DFT results

rev-vdW-DF2 predicts that NH<sub>2</sub>NH adsorbed on Mo(321) in the presence of 1.2 preadsorbed ethylbenzene molecules per nm² (1.67 nm² cell, PhEt: ethylbenzene) has a shortest bond from adsorbate N to surface Mo of 2.17 Å, a N-H bond length within the adsorbate of 1.03 Å and a N-N bond length within the adsorbate of 1.46 Å.